Compound & Case & Method & Remark & non-dissociative adsorption energy (negative if bound) [eV] \\
\hline
amorphous SiO$_{2}$ with 4.1 OH per 100 Å² of surface & Hf(NO3)4 adsorbed on a full inhibitor layer of (dimethylamino)trimethylsilane (bound by SiMe3(NMe2) + H* → SiC3H9* + C2H7N; 2.8 per nm²), 1.45 nm² surface unit cell & r²SCAN+rVV10 & not checked against measurements; one patch of a glass that a learned potential made; the slab has a lower form & -0.72 \\